With r2SCAN+rVV10, we obtain for ordered Sn0.5Ge0.5O (space group P4/nmm, No. 129) (-0.8% (001) biaxial strain) a mean atomic volume of 15.2 Å³/atom.